Simulation summary

formula & space group & functional & remark & highest Γ-point phonon frequency [cm⁻¹] \\
\hline
Cs3BrI2 & C2/m & PBE+D3(BJ) & without LO-TO splitting & 74 \\